hydrogen-passivated Ge(100)-2×1 surface with a single H on every dimer atom, O atom (in HO3Ru; bonded to Ru) of reacted RuO4 (split into GeHO3Ru (with GeH from the slab, on Ge) and O (on Ge)), surface coverage 0.78 nm⁻² by PBEsol ΔSCF on r2SCAN+rVV10 geometries (remark: not checked against measurements; other products may be lower; less sure, as electrons probably drifted into a level that the hole pulls down) → O 1s binding energy minus that of O bonded to Ru in gaseous RuO4 -4.17 eV
fluorinated monoclinic HfO2(-111) surface (18.3 F/nm²), O atom (bonded to O) of intact adsorbed O3, surface coverage 0.76 nm⁻² by HSE06 ΔSCF on r2SCAN+rVV10 geometries (remark: not checked against measurements; the surface is metastable, as it has a lower form; less sure, as electrons probably drifted into a level that the hole pulls down) → BE(O 1s) − BE(O 1s, O bonded to O in O3 gas) -0.79 eV
amorphous In-Ga-Zn-O (In:Ga:Zn = 1:1:2), O atom (of a hydroxyl; neighbours Zn at 1.98 Å (which has 4 O), In at 2.24 Å (6 O), In at 2.39 Å (6 O); H at 0.968 Å; 0.97 Å from the defect) at interstitial H (charge -1; as a hydroxyl; nearest metals Zn at 2.4 Å, In at 2.6 Å, In at 2.7 Å, Ga at 2.9 Å and Zn at 2.9 Å) by r2SCAN ΔSCF (remark: a learned potential made the glass; it may ionize in a larger cell; metals trap two of the electrons, and in HSE06 such forms are almost never as stable as charge +1; includes a lasting rearrangement of the glass; without the cell's charged background, about 0.2 eV higher per unit of positive charge) → O 1s BE shift vs. mean O BE of the defect-free film 1.55 eV
amorphous In-Ga-Zn-O (In:Ga:Zn = 1:4:1), O atom (neighbours Ga at 1.83 Å (which has 5 O), Zn at 1.83 Å (4 O), Ga at 1.92 Å (3 O); 2.42 Å from the defect) at an O vacancy holding one H (charge -1; as H on metal; the missing O was bonded to 2 Ga and 1 Zn; nearest metals Ga at 1.5 Å, Ga at 1.5 Å, Zn at 2.1 Å, Zn at 3.5 Å and Zn at 3.6 Å) by HSE06 ΔSCF on r2SCAN geometries (remark: not checked against measurements; a learned potential made the glass; metals trap two of the electrons, and in HSE06 such forms are almost never as stable as charge +1; without the cell's charged background, about 0.2 eV higher per unit of positive charge) → O 1s BE shift vs. mean O BE of the defect-free film -0.56 eV
clean (10-10) surface of wurtzite ZnO, O atom (in C3H7O; bonded to C, and to 2 Zn of the surface) of the adsorbed product of the step Ti(OiPr)4 → Ti(OiPr)3* + OiPr*, surface coverage 0.75 nm⁻² by PBEsol ΔSCF on r2SCAN+rVV10 geometries (remark: not checked against measurements; the product may have lower forms) → core-level O 1s binding-energy shift relative to O bonded to C and Ti in gaseous Ti(OiPr)4 -0.57 eV
amorphous In-Ga-Zn-O (In:Ga:Zn = 1:2:1), O atom (neighbours Ga at 1.85 Å (which has 4 O), Ga at 1.87 Å (4 O), Zn at 1.94 Å (3 O); 2.62 Å from the defect) at an O vacancy (charge 0; the missing O was bonded to 2 In, 1 Ga and 1 Zn; nearest metals Zn at 1.7 Å, In at 2.1 Å, In at 2.1 Å, Ga at 2.5 Å and In at 3.3 Å) by r2SCAN ΔSCF (remark: not checked against measurements; a learned potential made the glass) → O 1s BE shift vs. mean O BE of the defect-free film 0.16 eV
amorphous In-Ga-Zn oxide (In:Ga:Zn = 2:1:1), O atom (of those within 4 Å) whose 1s level changes most at an O vacancy (charge +2) by LAK ΔSCF on r2SCAN geometries (remark: not checked against measurements; a learned potential made the glass; without the cell's charged background, about 0.2 eV higher per unit of positive charge; some sites aren't minima in HSE06; some sites include a lasting rearrangement of the glass) → chemical shift of the O 1s binding energy with respect to its average in the defect-free film, averaged over the 3 O atoms bound to 3 In and 1 Ga 0.46 eV, ΔE_B(O 1s) relative to the O average in the defect-free film (mean of the 6 sites coordinated to 1 In, 1 Ga and 1 Zn) 0.33 eV
hydroxyl-terminated α-Al2O3(0001) at a bridging OH coverage of 15.3 nm⁻², surface O atom (bonded to 2 Al, and to Hf of the adsorbate; accepting an H bond from O; level with the adsorbate-free surface's top heavy atom) beside the adsorbed product of the step O-H* + HfI4 → O-HfI3* + HI, surface coverage 0.73 nm⁻² by r2SCAN ΔSCF on r2SCAN+rVV10 geometries (remark: its lab check passed, but had no case like this; the product may have lower forms) → O 1s relative binding energy (substrate line set to zero) -0.08 eV, ΔBE_initial(O 1s) vs. substrate peak 0.34 eV
a-Ga2O3, O atom (neighbours Ga at 1.82 Å (which has 4 O), Ga at 1.88 Å (5 O), Ga at 1.93 Å (4 O); 2.4 Å from the defect) at an O vacancy holding one H (charge -1; as H on metal; the missing O was bonded to 3 Ga; nearest metals Ga at 1.4 Å, Ga at 1.5 Å, Ga at 2.6 Å, Ga at 2.8 Å and Ga at 3.4 Å) by r2SCAN ΔSCF (remark: not checked against measurements; a learned potential made the glass; the structure isn't a minimum in HSE06; metals trap two of the electrons; without the cell's charged background, about 0.2 eV higher per unit of positive charge) → O 1s BE shift vs. mean O BE of the defect-free film -0.07 eV
clean C54 TiSi2(001) surface, O atom (bonded to C; O-C 1.15 Å; one of 2 alike) of intact adsorbed Mo(CO)6, surface coverage 0.64 nm⁻² by r2SCAN ΔSCF on r2SCAN+rVV10 geometries (remark: not checked against measurements; the thin slab distorts; the surface is metastable, as it has a lower form; at best metastable, as a reacted form is lower; a charge-transfer final state, so the main line may lie higher) → core-level shift (CLS) of O 1s, after addition of the surface's pre-adsorption work function, with respect to O bound to C in the free hexacarbonylmolybdenum(0) molecule -3.31 eV, final-state (screening) part of the O 1s shift (relative to O bonded to C in gaseous hexacarbonylmolybdenum, after adding the adsorbate-free surface's work function) -2.12 eV
SiO2 on polar 4H-SiC surfaces, O atom (bonded to 1 Si at 1.60 Å and 1 Sb at 2.01 Å with an angle of 112°; bonded to the added Sb; 2.9 Å into the amorphous SiO2 from the interface at the Si face (0001) of 4H-SiC) at a Si dangling bond (backed by three O) with Sb in place of the Si (charge 0; 4.8 Å into the amorphous SiO2 from the interface at the Si face (0001) of 4H-SiC) in a stack by PBEsol ΔSCF on HSE06 geometries (remark: atoms' shifts narrowly missed their lab check; one small model of the interface) → E_B − ⟨E_B⟩ for O 1s (average taken inside the amorphous SiO2 without the defect) -1.19 eV, ΔE_init(O 1s) relative to the mean binding energy inside defect-free a-SiO2 -0.34 eV, final-state term in ΔE_B(O 1s), taking the interior mean of the defect-free amorphous SiO2 as zero -0.85 eV
amorphous In-Ga-Zn oxide (In:Ga:Zn = 4:1:1), O atom (neighbours In at 2.09 Å (which has 6 O), In at 2.13 Å (6 O), In at 2.13 Å (6 O); 2.45 Å from the defect) at an O vacancy holding one H (charge -1; as H on metal; the missing O was bonded to 4 In; nearest metals In at 1.6 Å, In at 2.0 Å, In at 2.3 Å, In at 2.7 Å and In at 3.8 Å) by HSE06 ΔSCF on r2SCAN geometries (remark: not checked against measurements; a learned potential made the glass; it may ionize in a larger cell; metals trap two of the electrons, and in HSE06 such forms are almost never as stable as charge +1; without the cell's charged background, about 0.2 eV higher per unit of positive charge) → O 1s BE shift vs. mean O BE of the defect-free film -0.83 eV
amorphous GaZnO_x (Ga/Zn = 2/1), O atom (of a hydroxyl; neighbours Ga at 2.00 Å (which has 4 O), Zn at 2.01 Å (4 O), Ga at 2.19 Å (3 O); H at 1.008 Å; 1.01 Å from the defect) at interstitial H (charge -1; as a hydroxyl; nearest metals Ga at 2.5 Å, Zn at 2.5 Å, Ga at 2.5 Å, Ga at 2.7 Å and Ga at 2.8 Å) by HSE06 ΔSCF on r2SCAN geometries (remark: a learned potential made the glass; metals trap two of the electrons; without the cell's charged background, about 0.2 eV higher per unit of positive charge) → O 1s BE shift vs. mean O BE of the defect-free film 1.29 eV
amorphous ZrO2 on amorphous Al2O3, O atom (bonded to 4 Zr at 2.15 to 2.33 Å; 2.3 Å from the defect's centre; 5.9 Å into the amorphous ZrO2 from the interface) at an O vacancy (charge 0; 5.7 Å into the amorphous ZrO2 from the interface) in a stack by PBEsol ΔSCF on HSE06 geometries (remark: atoms' shifts narrowly missed their lab check; one small model of the interface; includes a wider rearrangement of the stack) → defect-induced shift in the O 1s binding energy of the same atom 0.02 eV, initial-state part of the defect-induced O 1s BE shift (same atom, with vs. without the defect) 0.17 eV, O 1s chemical shift due to final-state effects, relative to the same atom in the defect-free system -0.15 eV
Ti3AlC(001)/m-HfO2(001)/Ti3AlC(001) MIM structure, O atom (bonded to 1 Al at 2.01 Å, 1 Ti at 2.03 Å and 2 Hf at 2.09 to 2.12 Å; 2.4 Å from the defect's centre; 1.5 Å into the monoclinic HfO2(001) from the electrode's outer plane) at interstitial H (1.8 Å into the monoclinic HfO2(001) from the electrode's outer plane) in a stack by LAK ΔSCF on r2SCAN geometries (remark: atoms' shifts narrowly missed their lab check; one small model of the interface; the stack's own moments are left out; the shift's zero is unsure by a few tenths of an eV) → O 1s core-level binding-energy shift ΔE_B from the mean peak position 3 to 5.5 Å from the metal in monoclinic HfO2(001) with the defect absent -0.52 eV
orthorhombic Hf0.5Zr0.5O2(100) on amorphous SiO2, O atom (bonded to 1 Si at 1.64 Å, 1 Zr at 2.18 Å and 1 Hf at 2.35 Å; 3.9 Å from the defect's centre; 0.3 Å into the orthorhombic Hf0.5Zr0.5O2 from the interface) at an O vacancy with added 2 H (charge -2; 0.1 Å into the amorphous SiO2 from the interface) in a stack by r2SCAN ΔSCF on HSE06 geometries (remark: atoms' shifts narrowly missed their lab check; one small model of the interface; the alloy is an ordered stand-in) → defect-induced shift in the O 1s binding energy of the same atom -0.45 eV